HSE06 hybrid DFT gives a Sr atom occupying a Nb lattice site (Sr_{Nb}) in B-Nb2O5 a d_min(Sr–O), q = -1 of 2.33 Å, an off-center displacement of Sr (charge state -1) of 0.42 Å, a d_min(Sr–O), q = -3 of 2.26 Å and an off-center displacement of Sr (charge state -3) of 0.15 Å.